Calculated properties

Within HSE06 on r2SCAN+rVV10 geometries, (Ba, F)-codoped TiO₂ in the α-PbO₂ structure (1 Ba_Ti + 2 F_O in 8 f.u.) (stress-free P1 structure, lowest-energy arrangement identified) (remark: not checked against measurements; the α-PbO2-type cell is partly reconstructed; the α-PbO2-type cell's phonons weren't tested) is found to have a calculated bandgap of 3.85 eV.
Within DFT-PBEsol, SrTiO₃ in the perovskite structure with 2 Y and 2 Al substituting for Sr and Ti, respectively, per 8 f.u. (single stress-free SQS cell, P1) (remark: not checked against measurements) is found to have a calculated bandgap of 2.25 eV.